Computed values

1. amorphous Ge45Ga17Se26Te12: r2SCAN+rVV10 (remark: a learned potential made the glass; this method failed its lab check; its conductivities tend to be low) thermal conductivity at 100 K from Allen-Feldman theory 0.201 W/(m·K), thermal conductivity at 150 K from Allen-Feldman theory 0.219 W/(m·K), thermal conductivity at 200 K from Allen-Feldman theory 0.226 W/(m·K), thermal conductivity at 250 K from Allen-Feldman theory 0.230 W/(m·K), thermal conductivity at 400 K from Allen-Feldman theory 0.234 W/(m·K), thermal conductivity at 500 K from Allen-Feldman theory 0.235 W/(m·K)
2. glassy Ga0.26Ge0.25Se0.49: r2SCAN+rVV10 (remark: a learned potential made the glass; this method failed its lab check; its conductivities tend to be low) thermal conductivity at 100 K from Allen-Feldman theory 0.207 W/(m·K), thermal conductivity at 150 K from Allen-Feldman theory 0.227 W/(m·K), thermal conductivity at 200 K from Allen-Feldman theory 0.235 W/(m·K), thermal conductivity at 250 K from Allen-Feldman theory 0.240 W/(m·K), thermal conductivity at 400 K from Allen-Feldman theory 0.245 W/(m·K), thermal conductivity at 500 K from Allen-Feldman theory 0.246 W/(m·K)
3. glassy In0.73Al0.13Sn0.08Ga0.06O1.54: r2SCAN+rVV10 (remark: a learned potential made the glass; this method failed its lab check; its conductivities tend to be low) thermal conductivity at 100 K from Allen-Feldman theory 0.433 W/(m·K), thermal conductivity at 150 K from Allen-Feldman theory 0.569 W/(m·K), thermal conductivity at 200 K from Allen-Feldman theory 0.664 W/(m·K), thermal conductivity at 250 K from Allen-Feldman theory 0.729 W/(m·K), thermal conductivity at 400 K from Allen-Feldman theory 0.828 W/(m·K), thermal conductivity at 500 K from Allen-Feldman theory 0.857 W/(m·K)
4. glassy Y0.38Zn0.36Si0.26O1.45: r2SCAN+rVV10 (remark: a learned potential made the glass; this method failed its lab check; its conductivities tend to be low) thermal conductivity at 100 K from Allen-Feldman theory 0.430 W/(m·K), thermal conductivity at 150 K from Allen-Feldman theory 0.563 W/(m·K), thermal conductivity at 200 K from Allen-Feldman theory 0.649 W/(m·K), thermal conductivity at 250 K from Allen-Feldman theory 0.708 W/(m·K), thermal conductivity at 400 K from Allen-Feldman theory 0.800 W/(m·K), thermal conductivity at 500 K from Allen-Feldman theory 0.829 W/(m·K)
5. glassy Ge0.24Te0.44S0.32: r2SCAN+rVV10 (remark: a learned potential made the glass; the alloy has partly unmixed; this method failed its lab check; its conductivities tend to be low) thermal conductivity at 600 K from Allen-Feldman theory 0.135 W/(m·K)
6. amorphous Si95Mg5 oxynitride with 13% N: r2SCAN+rVV10 (remark: a learned potential made the glass; the cells have voids; this method failed its lab check; its conductivities tend to be low) thermal conductivity at 100 K from Allen-Feldman theory 0.453 W/(m·K), thermal conductivity at 150 K from Allen-Feldman theory 0.652 W/(m·K), thermal conductivity at 200 K from Allen-Feldman theory 0.793 W/(m·K), thermal conductivity at 250 K from Allen-Feldman theory 0.896 W/(m·K), thermal conductivity at 400 K from Allen-Feldman theory 1.08 W/(m·K), thermal conductivity at 500 K from Allen-Feldman theory 1.15 W/(m·K)
7. amorphous Sn58Ga30W12 oxide: r2SCAN+rVV10 (remark: a learned potential made the glass; this method failed its lab check; its conductivities tend to be low) thermal conductivity at 100 K from Allen-Feldman theory 0.411 W/(m·K), thermal conductivity at 150 K from Allen-Feldman theory 0.554 W/(m·K), thermal conductivity at 200 K from Allen-Feldman theory 0.654 W/(m·K), thermal conductivity at 250 K from Allen-Feldman theory 0.724 W/(m·K), thermal conductivity at 400 K from Allen-Feldman theory 0.837 W/(m·K), thermal conductivity at 500 K from Allen-Feldman theory 0.873 W/(m·K)
8. glassy SiMgOxNy (Si:Mg = 60:40, O:N = 54:46): r2SCAN+rVV10 (remark: a learned potential made the glass; this method failed its lab check; its conductivities tend to be low) thermal conductivity at 100 K from Allen-Feldman theory 0.496 W/(m·K), thermal conductivity at 150 K from Allen-Feldman theory 0.756 W/(m·K), thermal conductivity at 200 K from Allen-Feldman theory 0.943 W/(m·K), thermal conductivity at 250 K from Allen-Feldman theory 1.08 W/(m·K), thermal conductivity at 400 K from Allen-Feldman theory 1.31 W/(m·K), thermal conductivity at 500 K from Allen-Feldman theory 1.39 W/(m·K)
9. glassy Ge0.16Sb0.16Se0.68: r2SCAN+rVV10 (remark: a learned potential made the glass; this method failed its lab check; its conductivities tend to be low) thermal conductivity at 600 K from Allen-Feldman theory 0.138 W/(m·K)
10. glassy Hf0.9Y0.1O1.95: r2SCAN+rVV10 (remark: a learned potential made the glass; this method failed its lab check; its conductivities tend to be low) thermal conductivity at 600 K from Allen-Feldman theory 1.04 W/(m·K)
11. amorphous C34Si30N19H17 at 2.119 g/cm³: r2SCAN+rVV10 (remark: a learned potential made the glass; this method failed its lab check; its conductivities tend to be low) thermal conductivity at 100 K from Allen-Feldman theory 0.351 W/(m·K), thermal conductivity at 150 K from Allen-Feldman theory 0.532 W/(m·K), thermal conductivity at 200 K from Allen-Feldman theory 0.663 W/(m·K), thermal conductivity at 250 K from Allen-Feldman theory 0.756 W/(m·K), thermal conductivity at 400 K from Allen-Feldman theory 0.906 W/(m·K), thermal conductivity at 500 K from Allen-Feldman theory 0.953 W/(m·K)
12. amorphous Ge28Si17Te29Se26: r2SCAN+rVV10 (remark: a learned potential made the glass; this method failed its lab check; its conductivities tend to be low) thermal conductivity at 100 K from Allen-Feldman theory 0.133 W/(m·K), thermal conductivity at 150 K from Allen-Feldman theory 0.140 W/(m·K), thermal conductivity at 200 K from Allen-Feldman theory 0.143 W/(m·K), thermal conductivity at 250 K from Allen-Feldman theory 0.144 W/(m·K), thermal conductivity at 400 K from Allen-Feldman theory 0.146 W/(m·K), thermal conductivity at 500 K from Allen-Feldman theory 0.147 W/(m·K)